Computed values

compound & case & theory & remark & initial-state Al 2p BE shift vs. the mean BE inside a-Al2O3 [eV] \\
\hline
(110) In0.5Ga0.5As capped with Al2O3 & model's only Al atom bonded to three O and one As in the amorphous Al2O3 in a stack & PBEsol on HSE06 geometries & atoms' shifts narrowly missed their lab check; one small model of the interface; the alloy is an ordered stand-in; the frozen core made Al's shifts 12% off in test molecules & -0.65 \\